DFT results

r2SCAN meta-GGA run on In5SnSb3Te (P1), Ge at the In position (GeIn) (site 5 of 5), 1 out of 15 finished: substitution energy = 1.4 eV
rev-vdW-DF2 run on Mg2ZnWO6 (R3) finished: computed widest gap near the Fermi level = 3.070 eV, computed gap between filled and empty levels = 3.070 eV
HSE06 hybrid DFT run on Ti2Al (P63/mmc) (remark: doubtful: it includes the strain energy of another functional's geometry) finished: formation energy = -0.3 eV/atom
r2SCAN meta-GGA run on Fe6CoPt (P4/mmm) finished: volume = 12 Å³/atom
r²SCAN+D3(BJ) run on ZrTeHI (R3m), atomically thin sheet, 4-layer stack finished: height between the outermost atoms = 26.64 Å, mean spacing of the layers = 7.538 Å
r2SCAN meta-GGA run on Ba4GaTaO8 (Cmmm), S at the O position (SO) (next to 1 Ga and 1 Ta), 1 out of 24 finished: lattice constant a = 5.891 Å, lattice constant b = 13.19 Å, lattice constant c = 5.873 Å, mean distance from the doped site to its 2 nearest neighbours = 2.387 Å, change in volume per atom = 3.904 %
HSE06 hybrid DFT run on Ti4VN4 (I4/m) finished: density of states within about 0.4 eV of the Fermi level = 0.306 states/eV per atom
r2SCAN meta-GGA run on Rb2CaSn2Se4 (C2/m), (100) slab, 7.7 Å slab finished: electron affinity = 2.9 eV